Cu2O (Pn-3m) (+1.2% biaxial strain in the (111) plane) was studied in r2SCANh, where its calculated smallest direct gap equals 1.532 eV. Experimentally, unstrained Cu2O (Pn-3m) has a band gap of 2.2 eV (direct).

Within PET-OMAD-S (machine-learned potential), SbNb2AsO10 (Pm) (+1.2% biaxial strain in the (001) plane) is found to have a volume of 13.4 Å³ per atom.